Calculated properties

| Crystal | System | Functional | Remark | Energy of molecular adsorption, with negative values meaning bound [eV] |
|---|---|---|---|---|
| bare (100) face of TiN | MoO2Cl2 adsorbed on a full inhibitor layer of acetic acid (bound by AcOH → C2H3O2* + ½ H2; 5.6 per nm²), less one molecule per cell,, in-plane cell area 1.78 nm² | r2SCAN+rVV10 | not checked against measurements | -3.00 |
| clean (0001) surface of ruthenium | bis(cyclopentadienyl)dimethylhafnium adsorbed on a full inhibitor layer of butanal (bound by butanal → C4H7O* + ½ H2; 3.8 per nm²), less one molecule per cell,, in-plane cell area 1.57 nm² | optB88-vdW//r2SCAN+rVV10 | not checked against measurements; the inhibitors move aside, over an unknown barrier | -1.07 |
| clean (110) surface of molybdenum | MoF6 adsorbed on a full inhibitor layer of 3-hexyne (bound by hexyne → C6H9* + ½ H2; 3.3 per nm²), in-plane cell area 1.54 nm² | rev-vdW-DF2//r2SCAN+rVV10 | not checked against measurements; it binds more strongly between the inhibitors; the adsorbed precursor is ionized, so this holds only at about one per cell | -1.21 |
| bare Cu(111) | tris(tert-butoxy)(hydroxy)silane adsorbed, 1.48 nm² cell | rev-vdW-DF2//r2SCAN+rVV10 | this method missed its lab check on desorption | -0.94 |